Simulation summary

Calculations on the W_Mo-V_Se defect pair in a free-standing 2H-MoSe₂ monolayer with HSE06 yield a charge state with the lowest formation energy at midgap EF of 0.00 e, a highest stable charge state of 0.00 e and a lower end of the range of stable charges of -1 e.

Calculations on freestanding 2H-MoS₂ (monolayer, 4% biaxial tensile strain) with one adsorbed Au atom with dielectric-dependent range-separated hybrid r²SCAN yield a charge state with the lowest formation energy at midgap EF of 0.00 e, a highest stable charge state of 1 e and a lower end of the range of stable charges of 0.00 e.

Calculations on Te_Se in free-standing monolayer 2H-WSe₂ with r²SCAN+rVV10 yield a charge state with the lowest formation energy at midgap EF of 0.00 e.

With HSE06, we obtain for F on N's site in free-standing monolayer h-BN a charge state with the lowest formation energy at midgap EF of 0.00 e, a highest stable charge state of 0.00 e and a lower end of the range of stable charges of -1 e.